* InGaZnO4 (P2/m), Ti on Ga's site, Ga and Zn ordered in rows, charge +1, atom: Ga with 4 O at 1.87 to 1.88 Å, 3.2 Å from the defect: HSE06 ΔSCF on r2SCAN geometries (remark: such values missed their lab check, which had only other elements) change in gallium 2p binding energy from its perfect-crystal value 0.52 eV